DFT results

| Compound | Symmetry | Case | Method | Remark | Formation energy [eV] |
|---|---|---|---|---|---|
| rhombohedral ordered Zr<sub>0.5</sub>Ti<sub>0.5</sub>N | R-3m | neutral Zr<sub>Ti</sub>, 28-atom simulation cell, with respect to the elemental phases | PBEsol | doubtful: it includes the strain energy of another functional's geometry | -0.2 |
| rhombohedral Al<sub>2</sub>BaB<sub>2</sub>O<sub>7</sub> | R32 | neutral Va<sub>Ba</sub>, 48-atom simulation cell, with respect to the elemental phases | vdW-DF-cx | doubtful: it includes the strain energy of another functional's geometry | 11.3 |
| Na2GaAlO4 | C2/m | neutral Ga-on-Al antisite, 32-atom cell, from the pure elements | PBE | doubtful: it includes the strain energy of another functional's geometry | 2.8 |
| triclinic SnZrMg<sub>4</sub>Si<sub>2</sub>N<sub>8</sub> | P1 | neutral Sn<sub>Si</sub> (site 2 of 2), 32-atom simulation cell, with respect to the elemental phases | PET-OMat-S (machine-learned potential) | - | 3.7 |
| monoclinic ordered Sn<sub>0.5</sub>Si<sub>0.5</sub>SSe | C2 | neutral Va<sub>S</sub>, in-plane biaxial strain of +3%, (001)-oriented ({110} in the tetragonal setting), supercell size 30 atoms, elemental reference states | MS2 | doubtful: it includes the strain energy of another functional's geometry | 1.8 |
| ScVSi2S2 | P4mm | neutral Si-on-V antisite, 24-atom cell, from the pure elements | PBE | - | 2.5 |
| ZrTiSi4 | Amm2 | neutral Si vacancy (site 1 of 4), 30-atom cell, from the pure elements | PBEsol | - | 1.2 |
| trigonal ordered InSe<sub>0.75</sub>S<sub>0.25</sub> | P3m1 | neutral Va<sub>Se</sub> (site 2 of 3), 32-atom simulation cell, with respect to the elemental phases | PBEsol+D3 | doubtful: it includes the strain energy of another functional's geometry | 2.5 |
| hexagonal CdSe | - | neutral Va<sub>Se</sub>, 36-atom supercell, Cd-rich conditions | PBEsol | - | 1.5 |
| trigonal Al<sub>6</sub>Pt<sub>3</sub>Ir | P3m1 | neutral Va<sub>Pt</sub> (site 1 of 3), 30-atom simulation cell, with respect to the elemental phases | PBEsol | - | 3.0 |
| trigonal AlGaInAs<sub>3</sub> | P3m1 | neutral In<sub>Al</sub>, 24-atom simulation cell, with respect to the elemental phases | r²SCAN | doubtful: it includes the strain energy of another functional's geometry | 0.5 |
| rhombohedral ordered Sc<sub>0.4</sub>In<sub>0.2</sub>Al<sub>0.4</sub>N | R-3m | neutral Va<sub>Al</sub>, 40-atom simulation cell, with respect to the elemental phases | PET-OMat-S (machine-learned potential) | - | 7.2 |